First-principles data

With GGA-PBEsol, we obtain for Fe₃Co [Immm, #71] a heat of formation of -0.03 eV atom⁻¹.